r2SCAN+rVV10 run on 1L-MoS2 on polar 1L-CuInP2S6, 2×2 on 1×1 cells, the polar layer strained to fit, the polar layer's dipole away from MoS2, which lies on its side without the Cu (remark: not checked against measurements) finished: valence band maximum relative to the vacuum above (at Γ in the supercell's folded zone) = -6.116 eV, contribution of layer 1 from the bottom to the valence band maximum = 5 %, contribution of layer 2 from the bottom to the valence band maximum = 95 %, CBM energy vs. upper vacuum level (supercell Γ point) = -5.059 eV, wavefunction weight on layer 1 from the bottom at the conduction band edge E_c = 97 %, wavefunction weight on layer 2 from the bottom at the conduction band edge E_c = 3 %
rev-vdW-DF2 with spin-orbit coupling run on bilayer of MoSSe (S-Mo-Se from the bottom) on MoSSe (Se-Mo-S from the bottom) in AbA CbC stacking, sites lettered from the bottom, anions in capitals (remark: not checked against measurements) finished: valence band edge E_v at the zone centre relative to the vacuum above the top surface = -4.845 eV, contribution of layer 1 from the bottom to the valence band maximum = 50 %, contribution of layer 2 from the bottom to the valence band maximum = 50 %, E_CBM at wave vector 0.55 × ΓK w.r.t. the vacuum above the top surface = -3.917 eV, wavefunction weight on layer 1 from the bottom at the conduction band edge E_c = 50 %, wavefunction weight on layer 2 from the bottom at the conduction band edge E_c = 50 %